Calculated properties

| Crystal | Symmetry | System | Theory | Result |
|---|---|---|---|---|
| SrAgSb | P63/mmc | temperature: 600, bands: hse06, carriers: electrons, doping: 19 | phonons at Γ and the response to a field (r²SCAN) | static permittivity, as AMSET was given it 22.7; polar phonon's effective energy 14 meV |
| NaPb4S5 | I4/m | - | isotropic Eliashberg theory in r²SCAN | superconducting temperature by isotropic Eliashberg theory in r2SCAN 2.1 K |